Simulation summary

gas-phase dissociative ionization e⁻ + GeH(OMe) → GeH⁺ + OCH3 + 2 e⁻ / ωB97M-V//ωB97X-D3(BJ) (remark: not checked against measurements) / thermochemical threshold energy at 0 K 11.40 eV
the gas-phase dissociative electron attachment e⁻ + WF4Cl → WF4 + Cl⁻ / ωB97M-V//ωB97X-D3(BJ) (remark: not checked against measurements) / thermochemical threshold energy at 0 K -0.42 eV
gas-phase electron-impact dissociative ionization MoO2ClI + e⁻ → I⁺ + MoO2Cl + 2e⁻ / r²SCAN-D4//ωB97X-D3(BJ) (remark: not checked against measurements; includes a large, rough spin-orbit shift) / thermochemical threshold energy at 0 K 13.41 eV
gas-phase ion-pair formation e⁻ + Ph → C6H4⁺ (SMILES c1ccccc#1) + H⁻ + e⁻, parent molecule: phenyl radical / r²SCAN-D4//ωB97X-D3(BJ) (remark: not checked against measurements) / thermochemical threshold energy at 0 K 12.33 eV
loss of H⁻ from HfH2F2 on gas-phase electron attachment to leave neutral HfHF2 / ωB97M-V//ωB97X-D3(BJ) (remark: not checked against measurements) / thermochemical threshold energy at 0 K 2.70 eV
gas-phase electron-impact dissociative ionization SiHClBr2 + e⁻ → H⁺ + SiClBr2 + 2e⁻ / B2GP-PLYP-D3(BJ)//ωB97X-D3(BJ) (remark: not checked against measurements) / thermochemical threshold energy at 0 K 17.26 eV
the gas-phase dissociative electron attachment e⁻ + TiCp(NH2)2 → TiCp(NH2) + NH2⁻ / PBE0-D3(BJ)//ωB97X-D3(BJ) (remark: not checked against measurements) / thermochemical threshold energy at 0 K 3.23 eV
I⁻ formation from gaseous RhOI2 by electron-induced ion-pair dissociation, leaving RhOI⁺ / ωB97M-V//ωB97X-D3(BJ) (remark: not checked against measurements; unsure, as CCSD(T) disagrees; a ground state's spin is unsure) / thermochemical threshold energy at 0 K 7.85 eV
the gas-phase dissociative ionization e⁻ + Si(OEt)3 → Si(OEt)2 + OEt⁺ (rearranged) + 2 e⁻ / ωB97M-V//ωB97X-D3(BJ) (remark: not checked against measurements) / thermochemical threshold energy at 0 K 8.87 eV
the gas-phase dissociative ionization e⁻ + Pd(allyl)H → PdH⁺ + allyl + 2 e⁻ / ωB97M-V//ωB97X-D3(BJ) (remark: not checked against measurements) / thermochemical threshold energy at 0 K 10.54 eV
gas-phase dissociative ionization e⁻ + Nb(OMe)2 → Nb(OMe) + OCH3⁺ (rearranged) + 2 e⁻ / B2GP-PLYP-D3(BJ)//ωB97X-D3(BJ) (remark: not checked against measurements) / thermochemical threshold energy at 0 K 12.55 eV
the gas-phase dissociative electron attachment e⁻ + Sc(OH)3 → Sc(OH)2⁻ + OH / CCSD(T)//ωB97X-D3(BJ) (remark: not checked against measurements) / thermochemical threshold energy at 0 K 4.75 eV
gas-phase DI channel e⁻ + WCl3(OH) → 2e⁻ + WCl2(OH)⁺ + Cl / PBE0-D3(BJ)//ωB97X-D3(BJ) (remark: not checked against measurements; a ground state's spin is unsure) / thermochemical threshold energy at 0 K 11.43 eV
loss of H⁻ from SnH3 on gas-phase electron attachment to leave neutral SnH2 / PBE0-D3(BJ)//ωB97X-D3(BJ) (remark: not checked against measurements) / thermochemical threshold energy at 0 K 1.45 eV
the gas-phase dissociative ionization e⁻ + TaCl3(OEt) → TaCl3⁺ + OEt + 2 e⁻ / PBE0-D3(BJ)//ωB97X-D3(BJ) (remark: not checked against measurements; a structure keeps a stray imaginary mode) / thermochemical threshold energy at 0 K 11.96 eV
the gas-phase ion-pair formation e⁻ + Co(allyl)(CO)2 → Co(CO)2⁺ + allyl⁻ + e⁻ / PBE0-D3(BJ)//ωB97X-D3(BJ) (remark: not checked against measurements) / thermochemical threshold energy at 0 K 8.89 eV
F-loss channel forming WCl3⁻ in DEA to gaseous WFCl3 / r²SCAN-D4//ωB97X-D3(BJ) (remark: not checked against measurements) / thermochemical threshold energy at 0 K 3.52 eV
electron-attachment-induced NCO loss from gas-phase MoF5(NCO) giving MoF5⁻ / PBE0-D3(BJ)//ωB97X-D3(BJ) (remark: not checked against measurements) / thermochemical threshold energy at 0 K -0.71 eV
gas-phase dissociative electron attachment e⁻ + GeH2Me2 → GeHMe2 + H⁻ / PBE0-D3(BJ)//ωB97X-D3(BJ) (remark: not checked against measurements) / thermochemical threshold energy at 0 K 2.90 eV
the gas-phase ion-pair formation e⁻ + RuCp(allyl) → RuCp⁺ + allyl⁻ + e⁻ / r²SCAN-D4//ωB97X-D3(BJ) (remark: not checked against measurements) / thermochemical threshold energy at 0 K 9.26 eV
gas-phase ion-pair formation e⁻ + SiF4(thf) → SiF4⁻ + THF⁺ + e⁻, thf: tetrahydrofuran / r²SCAN-D4//ωB97X-D3(BJ) (remark: not checked against measurements) / thermochemical threshold energy at 0 K 9.40 eV
H⁻ formation from gaseous GeH2Br by electron-induced ion-pair dissociation, leaving GeHBr⁺ / B2GP-PLYP-D3(BJ)//ωB97X-D3(BJ) (remark: not checked against measurements) / thermochemical threshold energy at 0 K 10.49 eV
gas-phase RhH(CO)3⁺ production via e⁻ + RhH(CO)4 → RhH(CO)3⁺ + CO + 2e⁻ / B2GP-PLYP-D3(BJ)//ωB97X-D3(BJ) (remark: not checked against measurements) / thermochemical threshold energy at 0 K 9.58 eV
gas-phase electron-impact dissociative ionization CCl3I + e⁻ → Cl⁺ + CCl2I + 2e⁻ / ωB97M-V//ωB97X-D3(BJ) / thermochemical threshold energy at 0 K 15.88 eV
gas-phase dissociative electron attachment e⁻ + AlMe2(SiMe3) → AlMe(SiMe3) + CH3⁻ / CCSD(T)//ωB97X-D3(BJ) (remark: not checked against measurements) / thermochemical threshold energy at 0 K 3.37 eV
the gas-phase dissociative ionization e⁻ + SiF3(OMe) → SiF2(OMe) + F⁺ + 2 e⁻ / ωB97M-V//ωB97X-D3(BJ) (remark: not checked against measurements) / thermochemical threshold energy at 0 K 24.48 eV
gas-phase electron-impact dissociative ionization CuF + e⁻ → Cu⁺ + F + 2e⁻ / B2GP-PLYP-D3(BJ)//ωB97X-D3(BJ) (remark: not checked against measurements) / thermochemical threshold energy at 0 K 11.95 eV
Cl⁻ formation from gaseous LaOCl by electron-induced ion-pair dissociation, leaving LaO⁺ / ωB97M-V//ωB97X-D3(BJ) (remark: not checked against measurements) / thermochemical threshold energy at 0 K 6.53 eV
electron-induced dipolar dissociation of gaseous SbO2(OH) into SbO2⁺ and OH⁻ / B2GP-PLYP-D3(BJ)//ωB97X-D3(BJ) (remark: not checked against measurements; a ground state's spin is unsure) / thermochemical threshold energy at 0 K 11.41 eV
the gas-phase dissociative ionization e⁻ + Ru(C2H4)(CO) → Ru(C2H4) + CO⁺ + 2 e⁻ / PBE0-D3(BJ)//ωB97X-D3(BJ) (remark: not checked against measurements; a ground state's spin is unsure) / thermochemical threshold energy at 0 K 16.03 eV
gas-phase electron-impact dissociative ionization SiCl2(NH2) + e⁻ → Cl⁺ + SiCl(NH2) + 2e⁻ / PBE0-D3(BJ)//ωB97X-D3(BJ) (remark: not checked against measurements) / thermochemical threshold energy at 0 K 15.84 eV
gas-phase dissociative ionization e⁻ + GeMe2(CF3) → GeMe2 + CF3⁺ + 2 e⁻ / B2GP-PLYP-D3(BJ)//ωB97X-D3(BJ) (remark: not checked against measurements; a structure keeps a stray imaginary mode) / thermochemical threshold energy at 0 K 11.18 eV